DFT results

Q: What does DFT-HSE06 give for GaInYZr [P4mm] (remark: doubtful: it includes the strain energy of another functional's geometry)?
A: The formation energy per atom is -0.5 eV/atom.